Q: What does PBEsol give for the (110) cubic AuGa2 surface (space group Fm-3m, No. 225) (slab thickness = 11.0 Å) (remark: doubtful: it includes the strain energy of another functional's geometry)?
A: The γ_surf is 0.93 J/m2.

Task: estimate the PBE+D3(BJ) result for a neutral Zn vacancy (V_Zn) in cubic ZnS (32 atoms per supercell) (remark: doubtful: the moment doesn't fit the electron count, so bands are partly filled on this k-mesh).
Answer: net magnetic moment of the simulation cell (spin only) 0.888 μB and largest single-site spin moment (m_max) 0.086 μB

Task: estimate the HSE06@PBE result for the (110) zinc-blende BeTe surface (slab thickness = 17.8 Å).
Answer: E_vac − E_VBM 5.55 eV

Q: What does RPBE give for monoclinic Pb3Cd3SeS2Te3 (space group Cm, No. 8)?
A: The calculated band gap is 0.40 eV.

Q: What does PBE give for a sheet of AlGa5Se6 (remark: doubtful)?
A: The CBM depth below vacuum is 3.83 eV.

Task: estimate the PBEsol result for N replacing S (N_S) in a sheet of WSSe (sublattice concentration 1/12).
Answer: E_vac − E_VBM 5.27 eV

Q: What does PBEsol give for the (100) tetragonal LaTaO4 surface (space group I-4m2, No. 119) (slab thickness = 10.0 Å)?
A: The γ_surf is 0.62 J/m2.

Q: What does r2SCAN give for In replacing Ti (In_Ti) (site 2 of 2) in monoclinic TiSiO4 (space group P2, No. 3) (sublattice concentration 1/6) (remark: doubtful: it includes the strain energy of another functional's geometry)?
A: The ΔE_sub is 7.84 eV.

Task: estimate the PBE result for a (110)-oriented surface of sinoite (Si2N2O) (slab thickness = 14.2 Å).
Answer: mean nearest-neighbour (NN) spacing 1.667 angstrom, film thickness t from the outermost nuclear positions 12.59 angstrom and min. internuclear distance 1.613 angstrom

Task: estimate the PBEsol result for a neutral Al-on-vanadium antisite (Al_V) in tetragonal ZrVAl6 (space group P4/mmm, No. 123) (32-atom supercell, referenced to the pure elements).
Answer: formation enthalpy 0.68 eV

Q: What does PBE give for In replacing Ti (In_Ti) (site 2 of 2) in hexagonal BaTiO3 (sublattice concentration 1/6) (remark: doubtful: the moment doesn't fit the electron count, so bands are partly filled on this k-mesh)?
A: The net magnetic moment of the simulation cell (spin only) is 0.897 μB and the largest single-site spin moment (m_max) is 0.095 μB.

Task: estimate the rev-vdW-DF2 result for monoclinic ordered W0.5Mo0.5S0.5Te1.5 (space group Pm, No. 6).
Answer: calculated band gap 0.51 eV

Task: estimate the PBEsol result for the (10-10) hcp Cd surface (slab thickness = 7.6 Å).
Answer: mean nearest-neighbour (NN) spacing 2.933 angstrom, film thickness t from the outermost nuclear positions 5.490 angstrom and min. internuclear distance 2.933 angstrom

Q: What does PW91 give for a neutral Hf-on-Ge antisite in HfTiGe2O8 (space group Immm) (36-atom cell, from the pure elements) (remark: doubtful: it includes the strain energy of another functional's geometry)?
A: The formation enthalpy is -5.09 eV.

Q: What does LDA give for the (110) surface of Sc4AlN5 (space group I4/mmm) (8.9 Å film)?
A: The CBM depth below vacuum is 3.35 eV.

Q: What does PBE give for a neutral N vacancy (site 2 of 2) in TaNbN (space group Cm) (27-atom cell, from the pure elements)?
A: The formation enthalpy is 3.51 eV.

Task: estimate the SevenNet-0 (machine-learned potential) result for orthorhombic KLaSi2O6 (space group Pmn2_1, No. 31).
Answer: formation energy -2.58 eV atom⁻¹

Q: What does PBEsol give for W replacing Ti (W_Ti) in cubic Ta3TiC4 (space group Pm-3m, No. 221) (x_W = 25%) (remark: doubtful)?
A: The density of states within about 0.4 eV of the Fermi energy is 0.339 states/eV per atom.

Q: What does r²SCAN+D3(BJ) give for tetragonal BeCdSn2P4 (space group I-4, No. 82) (remark: doubtful)?
A: The conduction-band effective mass is 0.25 m_0.

Q: What does revPBE give for tetragonal ordered Cd0.5Zn0.5Te (space group P-4m2, No. 115)?
A: The volume per atom is 33.5 Å^3/atom.

Q: What does PBEsol give for the (010) surface of CoFe (space group Cmmm) (10.0 Å film)?
A: The mean nearest-neighbour (NN) spacing is 2.384 angstrom, the film thickness t from the outermost nuclear positions is 8.046 angstrom and the min. internuclear distance is 2.344 angstrom.

Q: What does rSCAN give for Te substituting for As in chalcopyrite MgSiAs2 (space group I-42d) (1 in 16) (remark: doubtful: it includes the strain energy of another functional's geometry)?
A: The ΔE_sub is 1.27 eV.

Q: What does LDA give for the (11-20) ilmenite-type MgSnO3 surface (slab thickness = 5.3 Å)?
A: The E_vac − E_VBM is 7.17 eV.

Q: What does r²SCAN+D3(BJ) give for a sheet of HfZr2SnS8 (space group Cm) (1 layer)?
A: The E_vac − E_VBM is 6.86 eV.

Q: What does PBE give for a neutral C vacancy (V_C) (site 3 of 3) in rhombohedral Hf2Ti2C3N (space group R3m, No. 160) (32-atom supercell, referenced to the pure elements) (remark: doubtful: it includes the strain energy of another functional's geometry)?
A: The formation enthalpy is 1.54 eV.

Task: estimate the PET-OMAD-S (machine-learned potential) result for cubic NaAg3I4 (space group P-43m, No. 215).
Answer: volume per atom 35.9 Å^3/atom

Task: estimate the PBE result for monoclinic VMoCo3Ni (space group C2, No. 5).
Answer: density of states within about 0.4 eV of the Fermi energy 1.285 states/eV per atom, near-EF spin polarization -27.03 %, largest single-site spin moment (m_max) 0.776 μB and alloy formation enthalpy from the C2/m parent compounds VMoNi4 and VMoCo4 9.330 meV/atom

Task: estimate the PBEsol result for the (001) CrB-type CaSi surface (space group Cmcm, No. 63) (slab thickness = 3.9 Å).
Answer: density of states within about 0.2 eV of the Fermi energy 1.223 states/eV per atom

Q: What does PBEsol give for a sheet of WMoSO3?
A: The mixing energy relative to isostructural WMoO4 and WMoS4 sheets is 38.08 meV/atom.

Task: estimate the PET-OMAD-S (machine-learned potential) result for orthorhombic ordered BaSi1.5Ge0.5 (space group Imm2, No. 44).
Answer: volume per atom 25.3 Å^3/atom

Q: What does PBEsol give for the (10-10) NiAs-type SnCu surface (slab thickness = 10.7 Å)?
A: The γ_surf is 0.95 J/m2.

Task: estimate the LAK result for hexagonal MgMn6AlGa2As3 (space group P-6m2, No. 187).
Answer: calculated band gap 0.00 eV